Relaxed structures from a DFT study of the reaction O-H* + GaCl3 → O-GaCl2* + HCl (first ligand exchange) on amorphous InGaZnO4 with 6.9 OH per nm²

They can include metastable forms, forms that only their symmetry keeps from distorting, and reference structures, such as a clean host or a free molecule. Many lattices were held, and may come from another functional. Learned potentials proposed many of the starting structures, and made any amorphous part.

A slab (3 Cl, 13 Ga, 14 H, 12 In, 55 O and 12 Zn atoms), relaxed in r2SCAN+rVV10 with the first 49 atoms held:
109
Lattice="10.829 0 0 0.3179 10.7511 0 0 0 27.5" pbc="T T F"
H 6.159 1.301 6.038
H 9.985 6.903 6
O 6.706 1.677 6.732
H 1.831 8.44 6.737
O 10.09 6.826 6.95
O 8.868 9.608 7.05
H 6.772 5.285 7.134
O 2.513 8.651 7.381
H 3.297 10.146 7.561
Zn 3.717 7.121 7.902
Zn 6.086 3.032 8.03
O 6.423 4.947 7.963
O 2.601 5.678 8.016
In 7.698 0.346 8.124
Zn 0.766 6.134 8.088
Ga 9.493 8.29 8.071
O 3.888 10.652 8.162
O 5.386 7.717 8.442
O 4.489 2.702 9.114
O 0.259 7.92 9.051
O 1.716 3.176 9.243
Zn 1.709 9.127 9.236
Ga 4.83 9.322 9.173
O 7.258 2.042 9.269
In 2.622 1.39 9.402
H 9.552 5.044 9.396
O 10.501 5.272 9.447
O 6.345 10.305 9.376
O 8.415 7.617 9.45
In 3.377 4.463 9.578
In 6.727 6.307 9.645
O 9.246 10.389 9.787
O 0.994 0.127 9.881
O 3.435 8.629 10.243
In 5.629 1.426 10.6
O 8.09 4.944 10.619
O 4.987 5.459 10.582
Ga 10.218 0.599 10.681
O 9.913 2.411 10.734
Zn 8.079 2.971 10.749
In 10.23 7.105 10.838
In 7.68 9.351 10.783
In 0.573 3.853 10.89
O 3.678 0.929 11.12
O 2.184 5.177 11.183
Zn 4.381 7.154 11.381
O 6.287 7.765 11.385
O 6.467 2.804 11.964
Zn 2.419 8.977 11.968
O 0.571 8.497 11.89
O 6.592 0.074 11.989
O 1.536 2.354 12.119
O 10.397 5.524 12.219
Zn 5.665 4.575 12.3
O 8.776 8.319 12.427
O 9.958 0.345 12.529
Ga 8.673 4.952 12.462
Ga 2.894 1.197 12.871
O 3.299 7.318 12.907
Ga 7.13 7.549 13.09
Ga 10.283 9.337 13.09
O 8.885 3.256 13.222
O 7.172 5.716 13.228
In 2.3 5.429 13.281
O 3.031 10.108 13.338
In 10.756 2.182 13.46
In 6.549 1.29 13.597
O 4.255 4.609 13.67
O 4.452 1.648 13.878
O 5.991 8.509 14.186
Zn 4.087 8.616 14.151
O 1.641 1.352 14.471
O 0.999 4.069 14.529
Ga 4.708 3.238 14.785
O 1.305 6.625 14.83
O 10.807 9.645 14.842
O 6.586 2.965 15.012
O 7.408 0.092 15.132
Ga 8.397 3.335 15.062
Zn 1.897 10.307 15.194
H 1.873 7.285 15.291
O 8.4 7.947 15.309
O 9.14 4.982 15.387
O 9.764 2.118 15.479
Ga 7.048 9.203 15.531
Ga 0.23 5.345 15.74
O 2.895 8.674 15.741
Zn 9.236 0.325 15.782
In 1.51 2.558 16.134
Zn 10.35 8.42 16.241
O 3.612 3.131 16.291
Ga 8.519 6.423 16.319
H 3.329 8.718 16.601
O 10.268 6.678 16.94
O 1.426 0.65 17.025
H 3.889 3.647 17.07
O 6.183 8.814 17.116
O 0.871 4.254 17.206
O 7.002 6.34 17.384
H 6.593 7.261 17.448
O 9.97 10.01 17.366
H 0.666 0.401 17.571
H 6.18 9.5 17.79
H 0.303 4.248 17.985
Cl 7.983 3.443 18.073
H 9.386 9.95 18.127
Ga 6.754 5.108 18.809
Cl 4.623 4.705 18.862
Cl 7.518 5.994 20.596

A slab (2 Cl, 13 Ga, 13 H, 12 In, 55 O and 12 Zn atoms), relaxed in r2SCAN+rVV10 with the first 49 atoms held:
107
Lattice="10.829 0 0 0.3179 10.7511 0 0 0 27.5" pbc="T T F"
H 6.159 1.301 6.038
H 9.985 6.903 6
O 6.706 1.677 6.732
H 1.831 8.44 6.737
O 10.09 6.826 6.95
O 8.868 9.608 7.05
H 6.772 5.285 7.134
O 2.513 8.651 7.381
H 3.297 10.146 7.561
Zn 3.717 7.121 7.902
Zn 6.086 3.032 8.03
O 6.423 4.947 7.963
O 2.601 5.678 8.016
In 7.698 0.346 8.124
Zn 0.766 6.134 8.088
Ga 9.493 8.29 8.071
O 3.888 10.652 8.162
O 5.386 7.717 8.442
O 4.489 2.702 9.114
O 0.259 7.92 9.051
O 1.716 3.176 9.243
Zn 1.709 9.127 9.236
Ga 4.83 9.322 9.173
O 7.258 2.042 9.269
In 2.622 1.39 9.402
H 9.552 5.044 9.396
O 10.501 5.272 9.447
O 6.345 10.305 9.376
O 8.415 7.617 9.45
In 3.377 4.463 9.578
In 6.727 6.307 9.645
O 9.246 10.389 9.787
O 0.994 0.127 9.881
O 3.435 8.629 10.243
In 5.629 1.426 10.6
O 8.09 4.944 10.619
O 4.987 5.459 10.582
Ga 10.218 0.599 10.681
O 9.913 2.411 10.734
Zn 8.079 2.971 10.749
In 10.23 7.105 10.838
In 7.68 9.351 10.783
In 0.573 3.853 10.89
O 3.678 0.929 11.12
O 2.184 5.177 11.183
Zn 4.381 7.154 11.381
O 6.287 7.765 11.385
O 6.467 2.804 11.964
Zn 2.419 8.977 11.968
O 0.563 8.508 11.89
O 6.573 0.067 11.984
O 1.527 2.298 12.081
O 10.393 5.537 12.215
Zn 5.667 4.573 12.296
Ga 8.667 4.978 12.441
O 9.947 0.338 12.529
O 8.762 8.317 12.458
Ga 2.891 1.193 12.877
O 3.311 7.328 12.915
Ga 7.103 7.554 13.093
Ga 10.277 9.332 13.113
O 8.9 3.283 13.19
O 7.165 5.718 13.222
In 2.314 5.453 13.257
O 3.03 10.109 13.348
In 10.761 2.158 13.441
In 6.531 1.26 13.608
O 4.258 4.621 13.665
O 4.445 1.657 13.901
O 6.004 8.494 14.232
Zn 4.088 8.622 14.19
O 0.98 4.046 14.369
O 1.646 1.38 14.503
O 1.137 6.659 14.711
Ga 4.711 3.256 14.789
O 10.79 9.642 14.866
O 6.589 2.949 15.029
Ga 8.385 3.358 14.993
O 7.447 0.054 15.081
H 1.696 7.31 15.203
Zn 1.877 10.333 15.226
O 9.092 5.008 15.428
O 9.75 2.158 15.469
Ga 10.979 5.278 15.521
O 8.42 7.92 15.481
Ga 7.057 9.191 15.602
O 2.794 8.638 15.692
Zn 9.242 0.354 15.793
In 1.462 2.629 16.151
O 3.594 3.239 16.3
Zn 10.242 8.453 16.293
Ga 8.386 6.367 16.48
H 3.089 8.506 16.602
H 3.715 3.989 16.897
O 1.391 0.717 17.024
O 0.803 4.393 17.071
O 10.236 6.673 17.056
O 6.239 8.978 17.206
O 6.947 5.956 17.437
O 9.925 10.053 17.403
H 5.917 9.782 17.622
H 0.708 0.469 17.661
H 6.489 6.777 17.676
H 9.26 9.989 18.096
Ga 0.463 5.723 18.332
Cl 2.263 6.9 18.608
Cl 10.172 5.127 20.036
